Calculated properties

At the HSE06 level, NaCuHgHfO4 in Pbcm shows a calculated bandgap of 3.2 eV.
According to HSE06, BaSi2O2N2 in P21/c has a calculated bandgap of 5.4 eV. In the lab, BaSi2O2N2 (phase not stated) shows a band gap of 6.6 eV.
According to HSE06, MoZn4In7Sn4Sb16 in P-4 has a calculated bandgap of 0.0 eV.
At the r²SCAN+rVV10 level, ordered Mg0.5Cd0.5Te in P-4m2 shows a calculated bandgap of 2.0 eV.
According to HSE06, Ba5Ta4O15 in R-3m has a calculated bandgap of 4.4 eV. In experiments on Ba5Ta4O15 (layered perovskite type, P-3m1), the band gap is 3.9 eV (powder).
According to HSE06, orthorhombic perovskite NdCuO3 (remark: 4f levels left out) has a calculated bandgap of 2.0 eV.
According to G0W0 with spin-orbit coupling, Na2Ba2HgPo2Te in R-3m has a calculated bandgap of 1.8 eV.
At the TASK level, LuHfTaN4 in P21 shows a calculated bandgap of 0.9 eV.
According to DD-r²SCANH with spin-orbit coupling, Lu2Be2SiO7 in P-42_1m has a calculated bandgap of 8.3 eV.
At the HSE06 level, La3Cu3Sb4 in R-3m shows a calculated bandgap of 0.0 eV.
At the r²SCAN+U+rVV10 level, CoTeO3 (cobalt(II) tellurite) in R-3 shows a calculated bandgap of 2.6 eV.
At the HSE06 level, alpha-lithium metaaluminate shows a calculated bandgap of 8.4 eV.